Calculated properties

Calculations on orthorhombic GdScO3(001) surface (slab thickness = 5.4 Å) with PBEsol yield a maximum local spin moment of 6.796 Bohr magnetons.
Calculations on Te substituting for Br in Cs2IBr (space group P4/mmm) (1 in 8) with PBEsol (remark: doubtful) yield a maximum local spin moment of 0.419 Bohr magnetons.
As measured, MnS (α, Fm-3m) has an ordered moment of 5 μB (for Mn, 4.2 K). Calculations on MnS (space group #166) with PBEsol yield a maximum local spin moment of 4.039 Bohr magnetons.
Calculations on a Ba substitutional on Na in NaH (space group #139) (1-in-16 doping, with +1% equibiaxial strain parallel to (001)) with PBE yield a maximum local spin moment of 0.069 Bohr magnetons.
With r2SCAN, we obtain for MgCoO2(100) surface (space group #31) (slab thickness = 9.8 Å) (remark: not the ground state) a maximum local spin moment of 2.438 Bohr magnetons.
Calculations on TiNbO4 (space group #22) with PBE yield a maximum local spin moment of 0.413 Bohr magnetons.
With PBEsol, we obtain for FeNiB(110) surface (space group #69) (slab thickness = 7.1 Å) (remark: doubtful) a maximum local spin moment of 2.594 Bohr magnetons.
Experimentally, CrF3 (R-3c) has an ordered moment of 3 μB (for Cr, 4.2 K). Calculations on CrF3 (space group #167) with PBEsol yield a maximum local spin moment of 2.723 Bohr magnetons.
With PBEsol, we obtain for a N substitutional on O (next to 2 Nb) in K2SbNbO6 (space group #38) (8.33% N doping) (remark: doubtful) a maximum local spin moment of 0.479 Bohr magnetons.
With LDA+U, we obtain for H12CrN4Cl2I (space group #12) a maximum local spin moment of 2.543 Bohr magnetons.
Calculations on a free-standing 2D crystal of MnPS3 with WC (remark: not the ground state) yield a maximum local spin moment of 3.952 Bohr magnetons.
With rev-vdW-DF2, we obtain for a Fe substitutional on Pt in Sn2PtS5Se (space group #156) (sublattice concentration 1/4) a maximum local spin moment of 1.680 Bohr magnetons.